Computed values

compound & space group & case & theory & remark & result & observed \\
\hline
rhombohedral ordered In$_{0.4}$Ga$_{0.6}$As$_{0.6}$Sb$_{0.4}$ & R3m & - & PET-OMat-S (machine-learned potential) & - & ΔE$_{f}$ -0.18 eV/atom & - \\
tetragonal Zn$_{3}$SnTe$_{4}$ & I$\bar{4}$2m & - & PET-OMat-S (machine-learned potential) & - & ΔE$_{f}$ -0.33 eV/atom & - \\
monoclinic Cu$_{2}$CdPbS$_{2}$Se$_{2}$ & C2 & at the lattice parameters of Cu$_{2}$CdGeS$_{2}$Se$_{2}$ & optB88-vdW & - & calculated energy band gap 0.00 eV & - \\
Y2B2O4SeS & Cm & - & r²SCAN+D3(BJ) & - & mean atomic volume 18.7 Å3/atom & - \\
tetragonal Ba$_{2}$MgF$_{6}$ & I4/mmm & - & r²SCAN & - & static dielectric constant 12.5 & - \\
SrCaCl2 & R-3m & - & GGA-PBEsol & - & Θ$_{D}$ (elastic) 181.2 K & - \\
rhombohedral Zr$_{2}$CAs & R3m & - & GGA-PBEsol & - & compression modulus 169 GPa & - \\
Rh2CuAl & P4/mmm & - & GGA-PBEsol & - & lowest zone-centre optic mode frequency (negative when imaginary) 95.94 cm^-1; e-ph resistivity at room temperature (I ∥ ab) 15.35 μΩ·cm; phonon contribution to the c-axis resistivity at room temperature 13.13 μΩ·cm; electron-phonon interaction constant lambda 0.284; mean free path of electrons at room temperature 6.729 nm & - \\
tetragonal BeZnS$_{2}$ & P$\bar{4}$m2 & ε$_{biax}$ = +1.5% in the (001) plane & WC & - & mean atomic volume 16.9 Å3/atom & - \\
tetragonal LiAcPH & P4/nmm & - & SevenNet-0 (machine-learned potential) & - & arithmetic mean of the Voigt and Reuss shear moduli 29.54 GPa; VRH Young's modulus 76.05 GPa; elastic modulus C$_{11}$ 110.7 GPa; elastic modulus C$_{12}$ 29.02 GPa; elastic modulus C$_{13}$ 49.79 GPa; elastic modulus C$_{33}$ 65.56 GPa & - \\
monoclinic ordered GaI$_{0.5}$Br$_{0.5}$ & C2/m & - & r²SCAN+D3(BJ) & without LO-TO splitting & top zone-centre optical mode 328 cm^-1 & - \\
trigonal Sr$_{3}$Li$_{2}$Mg$_{2}$P$_{4}$ & P$\bar{3}$m1 & - & DFT-LDA & - & mean atomic volume 21.5 Å3/atom & - \\
rhombohedral KTlPb$_{2}$Cl$_{6}$ & R3 & ε$_{biax}$ = +3% in the (10$\bar{1}$0) plane & GGA-PBEsol & - & mean atomic volume 33.3 Å3/atom & - \\
β-BeO & - & uniaxial strain ∥ [110]: -2% & GLLB-SC & - & calculated E$_{g}$ (direct) 11.07 eV & unstrained BeO (P63mc): band gap = 10.6 eV \\
orthorhombic Be$_{4}$SO$_{3}$ & Amm2 & ε$_{biax}$ = -2% in the (001) plane & optB86b-vdW & - & energy difference ΔE with respect to the unstrained lattice 7.790 meV per atom; half-trace of the in-plane stress tensor (compression negative) -6.866 GPa & - \\
WAl & I41/amd & - & PET-OMAD-S (machine-learned potential) & - & mean atomic volume 15.0 Å3/atom & - \\